tetragonal Y5RhPd4 [P4/mmm], (110)-oriented surface, 9.8 Å thick film by hybrid DFT (HSE06) -> calculated energy gap 0.00 eV
cubic VMnAl2 [F-43m] by HISS -> calculated energy gap 0.38 eV
tetragonal Ga2SnTe [I-42d], (110)-oriented surface, 8.7 Å thick film by hybrid DFT (HSE06) -> calculated energy gap 0.94 eV
Ti2Cr2CN3 [R-3m], (11-20) surface, 5.9 Å film by TASK -> calculated energy gap 0.00 eV
FeBi2SnO6 [P21/c] by HSE12s -> calculated energy gap 3.53 eV
HfZrBiSb, (11-20)-cut slab, ~10 Å thick, outermost Bi replaced by As by hybrid DFT (HSE06) -> calculated energy gap 0.00 eV
monoclinic Ti2Al5 [C2/m], (100)-oriented surface, 5.7 Å thick film by hybrid DFT (HSE06) -> calculated energy gap 0.00 eV
CdSn5Te2S4 [C2/m] by B3LYP -> calculated energy gap 0.92 eV